Simulation summary

Ag2ZnMnO4 (space group P2/m, #10) / r2SCAN+U / stiffness coefficient c44: 12.2 GPa / stiffness coefficient c55: 13.6 GPa / stiffness coefficient c66: 54.6 GPa / stiffness coefficient c15: 0.4 GPa / stiffness coefficient c25: -2.1 GPa / stiffness coefficient c35: -8.6 GPa
Na4MgGe2Se6 (space group C2, #5) / r²SCAN / stiffness coefficient c11: 63.4 GPa / stiffness coefficient c12: 15.5 GPa / stiffness coefficient c13: 17.2 GPa / stiffness coefficient c22: 62.6 GPa / stiffness coefficient c23: 14.6 GPa / stiffness coefficient c33: 51.4 GPa
Na2UW2O10 (space group P-1) / r²SCAN / stiffness coefficient c11: 61.6 GPa / stiffness coefficient c12: 46.5 GPa / stiffness coefficient c13: 35.5 GPa / stiffness coefficient c22: 184 GPa / stiffness coefficient c23: 63.9 GPa / stiffness coefficient c33: 131 GPa
BaMg2Rh (space group Cmcm, #63) / r²SCAN / stiffness coefficient c11: 68.8 GPa / stiffness coefficient c12: 22.9 GPa / stiffness coefficient c13: 35.3 GPa / stiffness coefficient c22: 50.6 GPa / stiffness coefficient c23: 17.2 GPa / stiffness coefficient c33: 55.9 GPa
LaBN2 (space group R-3c) / r²SCAN / stiffness coefficient c11: 300 GPa / stiffness coefficient c12: 161 GPa / stiffness coefficient c13: 84.0 GPa / stiffness coefficient c33: 152 GPa / stiffness coefficient c44: 41.0 GPa / stiffness coefficient c14: -6.4 GPa
VOF2 (space group P1, #1) / r2SCAN+U / stiffness coefficient c11: 75.3 GPa / stiffness coefficient c12: -31.3 GPa / stiffness coefficient c13: 22.6 GPa / stiffness coefficient c22: 82.0 GPa / stiffness coefficient c23: 30.1 GPa / stiffness coefficient c33: 131 GPa
EuGe2-type CaSi2 (space group P-3m1, #164) / r²SCAN / stiffness coefficient c11: 149 GPa / stiffness coefficient c12: 57.7 GPa / stiffness coefficient c13: 33.6 GPa / stiffness coefficient c33: 77.8 GPa / stiffness coefficient c44: 44.1 GPa / stiffness coefficient c14: -21.4 GPa
MgIrO4 (space group P21/c) / r²SCAN / stiffness coefficient c11: 243 GPa / stiffness coefficient c12: 139 GPa / stiffness coefficient c13: 98.2 GPa / stiffness coefficient c22: 215 GPa / stiffness coefficient c23: 139 GPa / stiffness coefficient c33: 302 GPa